Calculated properties

Formula; System; Method; Remark; Mean Z* of Mg [e]; Mean Z* of Hf [e]; Mean Z* of O [e]
monoclinic P21/c HfO₂ with 3.12% cation-site Mg doping and 1.56% of O sites vacant for charge compensation; epitaxially strained to the (111) plane of the polar phase at -1% biaxial strain, in its own lowest-energy orientation, single Hf₃₁MgO₆₃ SQS; r²SCAN+rVV10; the monoclinic phase is strongly distorted; 2.26; 5.15; -2.57